DFT results

According to DFT (r2SCAN), TiTa2Rh3 (Cmmm, No. 65) has a worst-axis resistivity scaling figure of merit ρ_0 × λ of 17.7 ×10⁻¹⁶ Ω m² and a spin polarisation of the current of -1 %.
According to r2SCAN+U+rVV10, Rb2ZnMnCl6 (Fm-3m) has a magnetic moment of 0.00 μB/atom.
At the DFT (r2SCAN) level, Pd5Pt5In2 (C2/m, No. 12) shows a ħω_p of 4.38 eV, a Fermi velocity v_F (rms) of 3.62 ×10⁵ m/s, a product of electrical resistivity ρ and carrier mean free path λ of 10.6 ×10⁻¹⁶ Ω m², a minimum plasma frequency of 3.72 eV, a Drude plasma energy (maximum over directions) of 4.84 eV and a product of bulk resistivity and mean free path (ρ_0λ) along the optimal axis of 8.46 ×10⁻¹⁶ Ω m².
At the r2SCAN+rVV10 level, CsAgCu2I4 (I222) shows a conduction-band density-of-states effective mass of 0.42 m₀, an effective conduction band density of states (300 K) of 6.9e+18 per cm³, an energy separation between the two lowest conduction bands of 0.69 eV, a valence-band hole effective mass of 2.1 m₀, a m*_DOS,h of 2.1 m₀ and an effective density of states in the valence band at 300 K of 7.9e+19 per cm³.